| Compound | Space group | System | Functional | Result |
|---|---|---|---|---|
| VMnCoSi | F-43m | (110) surface, 7.9 Å film | optPBE-vdW | magnetic moment 0.02 μB per atom |
| C2 Co1 Pu1 | Amm2 | - | r2SCAN-L | density of states within about 0.2 eV of the Fermi level 0.882 states/eV per atom; mean Fermi velocity 1.220 10⁵ m/s; spin polarisation near the Fermi level 74.87 %; largest spin moment on one atom 4.750 μB |